Calculated properties

Task: estimate the r2SCAN+rVV10 result for beta-HfNBr (space group R-3m).
Answer: average net Bader charge per Hf atom 2.40 e, average net Bader charge per N atom -1.74 e and average net Bader charge per Br atom -0.65 e